Simulation summary

hydroxylated (-111) surface of monoclinic HfO2 with 2.3 terminal OH/nm² and 2.3 bridging OH/nm², band of the C-H stretch of CH bonded to two C and Ru (5 modes per cell) at the reacting site after the step O-H* + RuCp2 → O-Ru(C5H5)* + CpH, A_cell = 1.3 nm² by DFT (PBEsol) (remark: the product may have lower forms) → average length of the stretching bonds 1.093 Å
Sc-substituted InP (F-43m, In-site dopant fraction 6.25%, dopant concentration 1.2×10²¹ cm⁻³), ordered neutral dopants, r2SCAN+rVV10 lattice parameters of the pristine host, spin-orbit coupling neglected by TASK on r²SCAN geometries (remark: not checked against measurements) → E_V(doped) − E_V(undoped) with the host cores aligned -0.140 eV, VBM spectral weight 91 %, fraction of the valence band edge state on scandium 4.5 %, conduction-band shift ΔE_c relative to the undoped crystal, aligned at the host cores 0.150 eV, retained spectral weight at the conduction band minimum (CBM) 93 %, CBM weight on Sc 0.4 %
gaseous Rh(OH)3F3 by ωB97M-V//ωB97X-D3(BJ) (remark: the doublet is spin-contaminated, so the true gap may be twice this) → E(S = 1/2) − E(S = 3/2) 1.9 kJ/mol
wet-etch step in which aqueous HF2⁻ breaks the Al-N bond of the AlN cluster model AlCl2(H2O)-NHAl(OH)2(H2O), 3 additional explicit H₂O, etchant at 1 mol L⁻¹, path starting with binding of the new group at the metal center by LC-ωPBE-D3(BJ)/SMD//B3LYP-D4 (remark: this method missed its lab check; includes the metal's uptake of water; the metal may hold too few waters; forms with a further bridge, which can be much lower, were left out) → Gibbs free energy change from the separated reactants to the product complex at 25 °C -96.7 kJ/mol
rhombohedral dibismuth triselenide (R-3m, #166), P_i center by r²SCAN+rVV10 with HSE06 band edges (remark: a lower state may be missing; spin-orbit coupling matters here, and is left out; this method missed its lab check) → transition level (+3/+1) above E_v 0.65 eV, transition level (+3/+1) below E_c 0.16 eV, transition level (+1/-1) above E_v 0.66 eV, transition level (+1/-1) below E_c 0.15 eV
O vacancy near the interface of amorphous SiO2 on rutile SnO2(101), 1.9 Å into the rutile SnO2 from interface 1, total charge 0, reaction: the O vacancy + H2 → 2 H on its cations by RPBE (remark: one path at one site in one model; the H2 is bound to the site; not checked against measurements) → forward activation energy 0.23 eV, reverse energy barrier 1.24 eV, energy difference between final and initial states, E_f − E_i -1.01 eV
Al(CH3)2Cl adsorbate on the aluminum-terminated (110) face of Al3Ti already covered by 17.1 additional aluminum atoms per square nanometer, lateral cell area: 1.4 nm² by rev-vdW-DF2 (remark: this method missed its lab check on clean surfaces) → adsorption energy E_ads (negative = bound) -0.93 eV
titanium (P6_3/mmc, #194), vacancy-mediated Os diffusion, substitutional on the Ti site, paired with V_Ti by RPBE on r²SCAN geometries (remark: not checked against measurements) → solute–vacancy binding energy (positive = attractive) 0.27 eV
ZrO2(001) (monoclinic, hydroxylated, bridging OH at 7.5 nm⁻²), Ta atom (in C8H24N4Ta; bonded to 4 N, and to 2 O of the surface) of the adsorbed product of the step O-H* + Ta(NMe2)5 → O-Ta(NMe2)4* + HNMe2, adsorbed at a surface density of 0.93 × 10¹⁴ per cm² by r²SCAN on r²SCAN+rVV10 geometries (remark: the product may have lower forms) → Bader atomic charge q(Ta) in the electronic ground state 2.69 e, final-state Bader charge of Ta, including the core-hole charge 2.41 e, number of electrons gained by the adsorbate on core-hole formation from Bader analysis, which overestimates the charge transfer 0.36
β-trisilicon tetranitride, Fe_i center, neutral defect with 2 unpaired electrons by r²SCAN + T-matrix (remark: not checked against measurements; leaves out scattering by the defect's spin or reorientation; this method makes the pure crystal's conductivity far too high; rough, as an atom is too loosely held to be harmonic) → lowest resonant phonon-scattering frequency, sharp or broad, from the scattering phase shifts 1.8 THz
gaseous Ni(OMe)2, name: dimethoxonickel by G0W0@ωB97X-D3(BJ)//ωB97X-D3(BJ) (remark: not checked against measurements) → vertical ionization energy from occupied level 13 (counted from the HOMO, degenerate levels as one) 15.0 eV, vertical ionization energy from occupied level 14 (counted from the HOMO, degenerate levels as one) 15.2 eV, vertical ionization energy from occupied level 15 (counted from the HOMO, degenerate levels as one) 15.3 eV, vertical ionization energy from occupied level 16 (counted from the HOMO, degenerate levels as one) 15.4 eV, vertical ionization energy from occupied level 17 (counted from the HOMO, degenerate levels as one) 16.3 eV, vertical ionization energy from occupied level 18 (counted from the HOMO, degenerate levels as one) 16.6 eV
gas-phase dissociation Ge(hmds)(OH) → Ge(OH) + hmds, hmds: bis(trimethylsilyl)amido by ωB97M-V//ωB97X-D3(BJ) (remark: not checked against measurements) → dissociation energy at 0 K 3.91 eV
amorphous InGaZnO_x (In/Ga/Zn molar ratio 3/2/1), O atom (bonded to 4 In; 2.63 Å from the defect) at an O vacancy (charge 0; the missing O was bonded to 4 In; nearest metals In at 1.7 Å, In at 2.1 Å, In at 2.1 Å, In at 2.3 Å and Ga at 3.3 Å) by HSE06 on r²SCAN geometries (remark: such values missed their lab check; a learned potential made the glass) → oxygen-17 quadrupolar coupling C_Q 2.69 MHz
ZrO2 in the antipolar Pbca structure, dual-substituted on the cation sublattice with 3.12% Mg and 6.25% Nb, relaxed lattice parameters and positions (zero stress), one Zr29Nb2MgO64 SQS, no configurational averaging by r²SCAN+rVV10 (remark: not checked against measurements) → energy relative to the polar o-phase (Pca2_1) -12.8 meV per formula unit
4H-carborundum, B_C-Ga_Si complex, 4H polytype, charge 0, on the C site with 4 Si at 1.89 Å and the Si site with 4 C at 1.89 to 1.90 Å, atom: Si with 3 C at 1.87 to 1.91 Å and 1 B at 1.92 Å, 1.9 Å from the defect by HSE06 ΔSCF on r²SCAN geometries (remark: such values missed their lab check; the frozen core may make Si's shifts 10 to 20% too large) → Si 2p core-level shift relative to the same site in the perfect crystal -0.53 eV, Si 2p core-level binding energy shift relative to the average over Si sites in the perfect crystal -0.55 eV
hexagonal boron nitride, Be_B center, at the measured lattice, charge 0, spin 1/2, about C2v symmetry, nucleus: N with 3 B at 1.44 to 1.47 Å, 4.45 Å from the atom with the most spin by DD-PBE0 on HSE06 geometries (remark: the sign means little, as η is near 1) → ¹⁴N nuclear quadrupole coupling constant 0.27 MHz